Computed values

When Ca3Rh4Ge4 (I-43m) is calculated with DFT-r2SCAN, the net magnetic moment is 0.00 μB per atom. We ran DFT-HSE06 on monoclinic Zn$_3$SeS$_2$ (Cc) and found that its net magnetic moment is 0.00 μB per atom. We ran DFT-r2SCAN on monoclinic TaHf$_2$C$_3$ (C2/m) and found that its net magnetic moment is 0.00 μB per atom. We ran DFT-PBEsol on eta-phase (Ni$_2$Nb$_3$Si) and found that its net magnetic moment is 0.00 μB per atom. We ran DFT-r2SCAN on orthorhombic Ga$_3$CuHf$_3$ (Cmcm) and found that its net magnetic moment is 0.00 μB per atom. When La16Pd31HgB32C16 (I-42m) is calculated with DFT-r2SCAN, the net magnetic moment is 0.00 μB per atom. When cubic CrV (Pm$\bar{3}$m) is calculated with DFT-PBEsol, the net magnetic moment is 0.00 μB per atom. We ran DFT-r2SCAN on ReB3 (P-6m2) and found that its net magnetic moment is 0.00 μB per atom. When rhombohedral Al$_7$Mg$_6$ (R$\bar{3}$m) is calculated with DFT-r2SCAN, the net magnetic moment is 0.00 μB per atom. When LuNiSi2 (Cmcm) is calculated with DFT-r2SCAN, the net magnetic moment is 0.00 μB per atom. We ran DFT-r2SCAN on orthorhombic Tb$_3$B$_2$N$_4$ (Immm) (remark: 4f moments left out) and found that its net magnetic moment is 0.00 μB per atom. When BiCuTe (C2/m) is calculated with r²SCAN+rVV10, the net magnetic moment is 0.00 μB per atom. When tetragonal Al$_8$NiSc$_2$ (P4/mmm) is calculated with DFT-r2SCAN, the net magnetic moment is 0.00 μB per atom. When PaFeAl (C2/m) is calculated with DFT-r2SCAN, the net magnetic moment is 0.00 μB per atom. We ran DFT-r2SCAN on tetragonal Ni$_4$SrAs$_2$ (P4$_2$/mnm) and found that its net magnetic moment is 0.00 μB per atom. When rhombohedral In$_3$Ho$_4$ (R$\bar{3}$) is calculated with r²SCAN+rVV10 (remark: 4f moments left out), the net magnetic moment is 0.00 μB per atom. We ran DFT-r2SCAN on hexagonal Co$_3$Nb$_2$Si (P6$_3$/mmc) (remark: the magnetic order is undecided) and found that its net magnetic moment is 0.00 μB per atom. We ran r²SCANh on monoclinic BiY$_6$S$_3$ (P2$_1$/m) (remark: the magnetic order is undecided) and found that its net magnetic moment is 0.12 μB per atom. When trigonal Al$_2$Ag$_7$ (P$\bar{3}$m1) is calculated with DFT-r2SCAN, the net magnetic moment is 0.00 μB per atom. We ran DFT-r2SCAN on monoclinic Cu$_8$HfMg$_3$H (Cm) and found that its net magnetic moment is 0.00 μB per atom. When monoclinic Ta$_{16}$CoNi$_7$O$_{48}$ (C2/m) is calculated with r²SCAN+U, the net magnetic moment is 0.01 μB per atom. When monoclinic RuMo$_2$P (C2/m) is calculated with DFT-r2SCAN, the net magnetic moment is 0.00 μB per atom. We ran r²SCAN+rVV10 on monoclinic Hf$_2$Y$_2$N$_3$ (C2/m) and found that its net magnetic moment is 0.00 μB per atom. We ran DFT-r2SCAN on orthorhombic Ta$_2$Ti$_4$Ge$_5$ (Ibam) and found that its net magnetic moment is 0.00 μB per atom.